{"formula": "RhIr8", "case": "slab model of the (100) surface, parent-cubic {110} orientation, thickness of about 8 Å, with replacement of the outermost iridium by nickel", "xc": "vdW-DF-cx", "work function Φ [eV]": 4.8}
{"formula": "PrCd2", "case": "(10-10) film, about 9 Å thick, with Pb for the outermost Cd", "xc": "HSE06", "work function Φ [eV]": 4.0}
{"formula": "Pt4CoV5(110) surface", "sg": "P4/mmm, tetragonal", "case": "7.5 Å thick film", "xc": "HSE06", "work function Φ [eV]": 4.7}
{"formula": "La4Zn2In", "sg": "R-3m", "case": "(0001) surface, 8.4 Å film", "xc": "WC", "work function Φ [eV]": 1.5}
{"formula": "CuAuPd4", "case": "slab model of the (110) surface, ~12 Å thick, outermost Au replaced by Cd", "xc": "optPBE-vdW", "work function Φ [eV]": 5.1}
{"formula": "ordered Hf0.75Zr0.25Fe(110) surface", "sg": "P4/mmm, tetragonal", "case": "4.4 Å thick film", "xc": "HSE06", "work function Φ [eV]": 3.9}
{"formula": "Ga4PdIr2Ba(11-20) surface", "sg": "R-3m, rhombohedral", "case": "10.6 Å thick film", "xc": "optB88-vdW", "work function Φ [eV]": 3.6}
{"formula": "SnSc3O(101) surface", "sg": "P4/mbm, tetragonal", "case": "12.7 Å thick film", "xc": "BEEF-vdW", "work function Φ [eV]": 3.2}
{"formula": "GaInAg2Y4(11-20) surface", "sg": "R-3m, rhombohedral", "case": "12.8 Å thick film", "xc": "HSE12", "work function Φ [eV]": 3.6}
{"formula": "AlCu2Ni(100) surface", "sg": "I-4m2, tetragonal", "case": "5.4 Å thick film", "xc": "MS-PBEl", "work function Φ [eV]": 4.5}
{"formula": "Nb2Ti2CN3(110) surface", "sg": "P4/mmm, tetragonal", "case": "10.8 Å thick film", "xc": "PBEsol", "work function Φ [eV]": 3.2}
{"formula": "Pt4CuSn", "sg": "C2/m", "case": "(010) surface, 9.4 Å film", "xc": "r2SCAN+SOC", "work function Φ [eV]": 5.3}
{"formula": "Ag4SrGe2(100) surface", "sg": "Cmmm, orthorhombic", "case": "6.6 Å thick film", "xc": "HSE06", "work function Φ [eV]": 3.9}
{"formula": "CoNbGe2", "sg": "P4/nmm", "case": "(100) surface, 3.7 Å film", "xc": "LDA", "work function Φ [eV]": 4.6}
{"formula": "Al2CuRu(110) surface", "sg": "Fm-3m, cubic", "case": "8.4 Å thick film", "xc": "HSE06", "work function Φ [eV]": 4.8}
{"formula": "GaMnB(110) surface", "sg": "Cmmm, orthorhombic", "case": "8.3 Å thick film", "xc": "PBEsol", "work function Φ [eV]": 4.6}
{"formula": "FeRuZrSc(110) surface", "sg": "F-43m, cubic", "case": "8.9 Å thick film", "xc": "HSE06", "remark": "doubtful", "work function Φ [eV]": 4.2}
{"formula": "Al2Zr6P(10-10) surface", "sg": "P-62m, hexagonal", "case": "13.0 Å thick film", "xc": "PBEsol", "work function Φ [eV]": 3.8}
{"formula": "Au4Nb(100) surface", "sg": "I4/m, tetragonal", "case": "9.6 Å thick film", "xc": "PBEsol", "work function Φ [eV]": 5.1}
{"formula": "hexagonal HfB2(11-20) surface", "case": "10.9 Å thick film", "expt.": "HfB2 (P6/mmm): work function 3.6 eV (298 K)", "xc": "LDA", "work function Φ [eV]": 4.7}
{"formula": "ZnPtIrZr(100) surface", "sg": "I-4m2, tetragonal", "case": "10.2 Å thick film", "xc": "PBEsol", "work function Φ [eV]": 4.3}
{"formula": "V7Si(100) surface", "sg": "I4/mmm, tetragonal", "case": "6.3 Å thick film", "xc": "PBEsol", "work function Φ [eV]": 4.7}
{"formula": "Zn2AuZr(110) surface", "sg": "Fm-3m, cubic", "case": "9.0 Å thick film", "xc": "PBEsol", "work function Φ [eV]": 4.4}
{"formula": "Al3AuY3Ge2(10-10) surface", "sg": "P-62m, hexagonal", "case": "18.1 Å thick film", "xc": "BEEF-vdW", "work function Φ [eV]": 3.2}